First-principles data

Calculations on ordered Zr0.5Ti4.5Ge3 in Amm2, #38 (at 6 GPa) with LDA yield a density of states N(E) averaged over approximately EF ± 0.4 eV of 0.716 states/eV per atom.
With LDA+U, we obtain for LiCaInF6 in P-31c, #163 a volume of 13 Å³/atom.
With r2SCAN, we obtain for MgBiSbSe4 in C2/m, #12 a calculated band gap Eg of 1.3 eV.
Calculations on boron subphosphide in R-3m, #166 with PBE (remark: without LO-TO splitting) yield an ω_max(Γ) of 1042 cm-1.
Calculations on indium(II) sulfide in P63mc, #186 with LDA yield an avg. Fermi velocity vF of 4.232 10⁵ m/s and a structural energy difference relative to the Pnnm form of 279.0 meV per atom.
With GFN1-xTB (tight binding), we obtain for wurtzite gallium(III) nitride (at 7.5 GPa) a min. optical phonon freq. at Γ (imag. as negative) of 94.46 cm-1.
Calculations on Ba2Mn3As4 in I222, #23 with PBE yield a volume of 24 Å³/atom.
With SevenNet-l3i5 (machine-learned potential), we obtain for ordered Sn0.5Ge0.25Si0.25O2 in C2/m, #12 (remark: without LO-TO splitting) an ω_max(Γ) of 773 cm-1.
Calculations on Al3PAs2 in P3m1 (at 2 GPa) with PBE0 yield a calculated Eg^dir of 3.793 eV.
With PBE, we obtain for a two-dimensional crystal of VSeTe (+1.5% uniaxial strain in its plane, at right angles to a shortest lattice vector) (remark: doubtful) an electron work function of 5.2 eV.
With PBE, we obtain for VW2PtS8 in P3m1 (at 1 GPa) a density of states N(E) averaged over approximately EF ± 0.4 eV of 0.353 states/eV per atom, a near-EF spin polarization of -8.31 % and a maximum atom-resolved spin moment of 0.426 μ_B.
With r2SCAN, we obtain for Nb2V2WMo in C2/m a volume of 16 Å³/atom.
With r2SCAN, we obtain for GST-124 in I-4m2, #119 (at 0.5 GPa) an a of 6.059 Å, a lattice parameter c of 11.99 Å, a calculated density of 6.237 g/cm³, a mean nearest-neighbor separation of 2.996 Å, a shortest bond length from Te to its first coordination sphere of 2.950 Å and a longest Te–neighbour distance in the first coordination sphere of 3.044 Å. In experiments on GeSb2Te4 (stable, layered, R-3m) at ambient pressure, the density is 6.467 g/cm³ (calculated from lattice parameters).
With EAM (force field), we obtain for Ni2Ag3Cu11 in P3m1, #156 a volume of 13 Å³/atom.
With PBEsol, we obtain for ordered Sn0.75Si0.25O2 in P2/m, #10 an a of 4.606 Å, a b lattice parameter of 3.099 Å, a lattice parameter c of 9.315 Å, a calculated density of 6.398 g/cm³, a mean nearest-neighbor separation of 1.943 Å and a cell angle beta (conventional cell) of 91.06 °.
Calculations on double perovskite Sr2NiOsO6 in I4/m, #87 with PBE+U yield a ΔEf of -2.2 eV per atom.